1. zirconium diboride (space group #191), vacancy-mediated migration of silicon, substituting for Zr, as a complex with a vacant Zr site: optB86b-vdW on r2SCAN geometries (remark: not checked against measurements; may not be converged with the cell's size) impurity–vacancy binding energy (positive if attractive) 1.03 eV
2. trimolybdenum silicide (space group #223), vacancy-mediated migration of vanadium, substituting for Mo, as a complex with a vacant Mo site: optB86b-vdW on r2SCAN geometries (remark: not checked against measurements) impurity–vacancy binding energy (positive if attractive) -0.04 eV
3. RuTi (space group #221), vacancy-mediated migration of zirconium, substituting for Ti, as a complex with a vacant Ti site: r2SCAN (remark: not checked against measurements) impurity–vacancy binding energy (positive if attractive) 0.18 eV
4. palladium silicide (space group #189), vacancy-mediated migration of lanthanum, substituting for Pd, as a complex with a vacant Pd site: RPBE on r2SCAN geometries (remark: not checked against measurements; the host rearranges differently round the pair and the lone vacancy) impurity–vacancy binding energy (positive if attractive) 0.57 eV